DFT results

## RbCrSe₂ (R-3m), (11-20) surface, 7.6 Å film
PBEsol results
specific surface energy: 0.48 J m-2

## VMoMnFeAl (R3m)
SevenNet-0 (machine-learned potential) results
volume: 12.9 Å³/atom

## Sr₂Au₃Ga₄Bi (C222), cadmium at the gold position (Cd_Au) (5-fold site), 1 in 9
MS-PBEl results
remark: doubtful: it includes the strain energy of another functional's geometry
substitutional energy: 1.19 eV

## ordered Ga₀.₆Al₀.₄P₀.₂As₀.₈ (Cm), (0 1 0) surface, 8.0 Å film
PET-MAD-S 1.6 (machine-learned potential) results
specific surface energy: 0.77 J m-2

## ordered Rb₁.₅Na₀.₅WO₄ (P-3m1), tantalum at the tungsten position (Ta_W), 1 in 6
EV93 results
total spin moment per cell: 1 μ_B
maximum spin magnetic moment on a single atom: 0.323 μ_B

## FeCo3Si4 (R3)
LDA results
DOS within ~0.4 eV of E_F: 0.695 states/eV per atom
maximum spin magnetic moment on a single atom: 0.010 μ_B

## Co₃Si, (100)-oriented film, about 8 Å thick, with Ni for the outermost Co
HSE12s results
remark: doubtful
E_vac − E_F: 4.34 eV

## AgCl₄ (C2/m)
r2SCAN+D3(BJ) results
spectral reflectance at 589 nm: 11.33 %
real refractive index (589 nm): 1.443
k (589 nm): 0.736
real refractive index (193 nm): 2.002
k (193 nm): 0.097

## Ti₃GaO₆ (R3)
rVV10 results
net magnetic moment μ: 0.28 μB/atom

## IrCo₂Ni₂Al₅ (P4mm)
HSE06 results
calculated band-gap energy: 0.00 eV

## TlCdSb (Pnma), (010) surface, 4.9 Å film
vdW-DF-C09 results
remark: doubtful: it includes the strain energy of another functional's geometry
specific surface energy: 0.58 J m-2

## Hf₂Sn₂PtSe₁₀, arsenic at the selenium position (As_Se) (site 3 of 10) in a sheet, 5% As
r2SCAN results
thickness t measured between outermost atomic centres: 3.491 Å
average bond length at the dopant site (3 nearest neighbors): 2.723 Å
relative variation of the area per atom: -0.579 %

## monoclinic double perovskite Sr₂InNbO₆, (0 1 0) surface, 8.6 Å film
r2SCAN results
calculated band-gap energy: 2.81 eV

## Zr₃Pt₂NiAl₃ (P-62m)
TPSS results
remark: doubtful: it includes the strain energy of another functional's geometry
ΔE_f: -0.89 eV atom⁻¹

## Ga₃Al₂N₂As₃ (R3m), (11-20) surface, 3.7 Å film
r2SCAN results
E_vac − E_CBM: 3.17 eV

## perovskite LaInO₃, phosphorus at the oxygen position (P_O) (4-fold site), 1 in 24
HISS results
calculated max. energy gap near E_F: 2.281 eV
calculated HOMO-LUMO energy gap ΔE_HL: 2.281 eV
total spin moment per cell: 1 μ_B
maximum spin magnetic moment on a single atom: 0.501 μ_B